Computed values

C4H9N in P21/c by r2SCAN+D3(BJ) => average electron effective mass 1.24 mₑ
Al₂MoTi₃ in P3̄m1, #164, -1.5% uniaxial strain parallel to [0001] by MS-B86bl => volume per atom 15.9 Å³/atom